Calculated properties

Ba3TiO5 (I4/mcm), (112) surface, ending in half a plane of Ba over O by r²SCAN -> surface energy 0.75 J/m²
Cu3Mo2O9 (P-1), (121) surface, ending in half a plane of O over Cu by r²SCAN -> surface energy 0.51 J/m²
Ag1 B1 S2 (C2/c), (010) slab, terminated by 2 S, with Ag beneath by r2SCAN+rVV10 -> surface energy 0.25 J/m²
BaAuSbTe3 (P21/m), (11-1) surface, ending in 2 Te over Au by r2SCAN+rVV10 -> surface energy 0.40 J/m²
SrAg (Pnma), (101) surface, ending in Ag over 3 Sr by r²SCAN -> surface energy 0.48 J/m²
Al2 Bi6 Ca5 (Pbam), (010) slab, terminated by half a plane of CaBi2, with Ca beneath by r2SCAN+rVV10 -> surface energy 0.75 J/m²
B6 Ga1 O18 Sr6 Y1 (R-3), (31-42) slab, terminated by Sr (out of Sr3B3O4), with O, half a plane of O, half a plane of O, Sr2B3O4 (out of Sr3B3O4) and 2 O beneath by r²SCAN -> surface energy 1.16 J/m²
Sb1 Sc4 Te4 (C2/m), (31-2) slab, Sb1 Sc4 Te4-terminated, with Sb1 Sc4 Te4 beneath by r2SCAN+rVV10 -> surface energy 0.55 J/m²
B9 Cs1 H14 (P-1), (100) slab, terminated by H (out of CsH), with half a plane of H, half a plane of H, Cs (out of CsH) and B beneath by r²SCAN -> surface energy 0.12 J/m²
Ba2 O9 Sr1 Ti3 (Cmm2), (010) slab, terminated by half a plane of O, with BaTiO, 2 O and SrTiO beneath by r²SCAN -> surface energy 1.13 J/m²
Ba3 Co1 O9 Ru2 (Cmcm), (110) slab, terminated by half a plane of Ba2Co2, with O beneath by r2SCAN+U -> surface energy 0.92 J/m²
Ni4Au2Si7 (C2/m), (010) surface, ending in Ni4Au2Si7 over Ni4Au2Si7 by r²SCAN -> surface energy 1.47 J/m²
Au1 La1 Se2 (Pbcm), (100) slab, terminated by half a plane of Au, with Se beneath by r2SCAN+rVV10 -> surface energy 0.67 J/m²
Ge2 La1 Ni1 (Cmcm), (001) slab, Ge2 La1 Ni1-terminated, with Ge2 La1 Ni1 beneath by r²SCAN -> surface energy 1.12 J/m²
sinoite (Si2ON2), (100) slab, terminated by half a plane of O, with Si beneath by r²SCAN -> surface energy 2.72 J/m²
Pt1 S1 Y2 (Cmcm), (001) slab, Pt1 S1 Y2-terminated, with Pt1 S1 Y2 beneath by r²SCAN -> surface energy 1.33 J/m²
CrNiB3 (Cmcm), (110) surface, ending in Cr over Ni by r²SCAN -> surface energy 2.68 J/m²
Al4 As4 Cd1 Se1 (R3m), (11-20) slab, Al4 As4 Cd1 Se1-terminated, with Al4 As4 Cd1 Se1 beneath by r²SCAN -> surface energy 0.71 J/m²
Be1 P2 (P4_12_12), (111) slab, terminated by half a plane of Be, with BeP beneath by r²SCAN -> surface energy 1.10 J/m²
Ba2 Co1 O4 (Pnma), (001) slab, Ba-terminated, with 2 O beneath by r2SCAN+U -> surface energy 0.59 J/m²
Ti4TaC4 (I4/m), (110) surface, ending in half a plane of Ta over TiC by r²SCAN -> surface energy 3.07 J/m²
Mg1 O3 Sn2 (Pnma), (001) slab, Sn-terminated, with O beneath by r²SCAN -> surface energy 0.52 J/m²
Cl1 H1 Mn1 O1 (Pnma), (101) slab, Cl-terminated, with Cl beneath by r2SCAN+U+rVV10 -> surface energy 0.52 J/m²
Ag1 As1 Na2 (Cmcm), (110) slab, Na-terminated, with As beneath by r²SCAN -> surface energy 0.44 J/m²